Computed values

[r²SCAN] C on Si's site near the interface of nitrided SiO2 on the polar faces of 4H-SiC, 3.9 Å into the 4H-SiC from interface 2, the C face, (000-1), of 4H-SiC against nitrided SiO2, at a site bonded to 4 C (remark: one site in one model; the same calculation in HSE06 missed its lab check): U_eff = E(q+1) + E(q−1) − 2E(q) at q = 0 = 3.54 eV, U_eff = E(q+1) + E(q−1) − 2E(q) at q = -1 = -0.45 eV
[r²SCAN] N on O's site near the interface of SiO2 on the polar faces of GaN, 6.0 Å into the amorphous SiO2 from interface 2, the N face, (000-1), of GaN against SiO2, at a site bonded to 2 Si (remark: one site in one model; the same calculation in HSE06 missed its lab check): U_eff = E(q+1) + E(q−1) − 2E(q) at q = 0 = 2.37 eV